1. interstitial O defect in the near-interface region of model 2 of the SiO2/Si(001) stack, 0.0 Å into the Si from interface 1, bonded to 2 Si at charge 0, Fermi level at the VBM of Si, against O2 molecules: HSE (remark: one site in one model; the defect moves or rebonds away from this site; not checked against measurements) defect formation energy in charge state 0 -4.45 eV
2. hydroxylated monoclinic HfO2(-111), with 2.3 terminal OH and 2.3 bridging OH per nm², reaction OH* + tBuOH → OtBu* + H2O (surface group's replacement), 1.31 nm² cell: rev-vdW-DF2//r²SCAN+rVV10 (remark: not checked against measurements) E_ads before reaction (negative = bound) -1.28 eV, net energy change from isolated reactants to isolated products -0.05 eV, energy of the separated products relative to the separated reactants for the best site identified -0.20 eV, net energy change for adsorption plus surface reaction, starting from separated reactants and excluding product desorption -0.88 eV, energy cost of releasing the product molecule from the surface into the gas phase 0.83 eV
3. amorphous phase of In-Ga-Zn-O with 3:1:2 cation stoichiometry, metal with a share of the trapped electrons at an O vacancy holding one H (charge -1; with two electrons trapped on metals): LAK ΔSCF on r²SCAN geometries (remark: not checked against measurements; a learned potential made the glass; without the cell's charged background, about 0.2 eV higher per unit of positive charge; most sites may ionize in a larger cell; some sites aren't minima in HSE06; some sites include a lasting rearrangement of the glass; most sites are probably less stable than at charge +1) site-averaged In 3d CLS (28 In sites, site BE minus mean In BE in the defect-free film) -0.46 eV, min. ΔBE(In 3d) (28 In sites, vs. mean In BE of the defect-free film) -1.27 eV, shift in In 3d core-electron binding energy (ΔCEBE) from the In average of the film without defects, maximum of 28 indium sites 0.19 eV, mean In 3d core-level binding-energy shift over the 10 sites bonded to 3 O (relative to the In mean in the defect-free film) -0.53 eV, mean In 3d core-level binding-energy shift over the 6 sites bonded to 4 O (relative to the In mean in the defect-free film) -0.35 eV, site-averaged indium 3d core-electron binding energy shift (ΔCEBE) for the 4 sites bonded to 4 oxygen and 1 hydrogen atoms, relative to the indium mean in the defect-free film -0.67 eV
4. PH3 adsorbate on Ge(111) with a complete Ge–H termination layer, associative (non-dissociative) adsorption at 0.80 nm⁻²: HSE06-D3//r²SCAN+rVV10 (remark: not checked against measurements) adsorbate binding energy E_b (more negative = stronger binding) -0.22 eV
5. dissociation of adsorbed CO2 into adsorbed CO and adsorbed O on the Si-terminated (110) surface of Mo3Si precovered with 17.0 O per nm², in-plane cell area 1.35 nm²: harmonic transition-state theory on RPBE//rev-vdW-DF2 (remark: the surface itself rearranges; the layer rearranges into a lower form than its reference; an adsorbed state may be short-lived; the layer has a lower arrangement that the search missed; counts from the reactant's rearranged layer; the top may be too high, as its layer is in a higher form than the reactant's; the search may have missed a lower arrangement of the layer; may include a further rebuilding of the surface) log10 k_fwd (s⁻¹) at 200 °C -10.7, log10 k_fwd (s⁻¹) at 300 °C -6.7, log10 k_fwd (s⁻¹) at 400 °C -3.8
6. Ta(110) at a terrace loading of 3.3 Br/nm², etch step *TaBr + *Br → TaBr2(g) (the Ta is an adatom, and takes Br from the terrace), surface area of 1.23 nm² per cell: RPBE//r²SCAN+rVV10 (remark: not checked against measurements; its electronic state is in doubt; the open-shell product is less sure; the saddle may be that of another motion) overall activation energy with desorption included, taken as the largest climb from any state to a later one 4.08 eV
7. (110) face of bare molybdenum, ordered monolayer of the alcohol C8H18O (R-OH → RO* + ½ H2, R = octyl): rev-vdW-DF2 (remark: this kind of calculation missed its lab check) packing density with the lowest energy per molecule among 3.58, 4.09 and 4.77 3.58 molecules/nm²
8. an extra Zr atom in amorphous Cu50Zr50, relaxed from the largest voids, mean over sites: RPBE on r²SCAN geometries (remark: not checked against measurements; a learned potential made the glass) dissolution energy relative to bulk Zr 0.65 eV, E_sol(TS) of the lowest-barrier hop, ref. bulk Zr 1.79 eV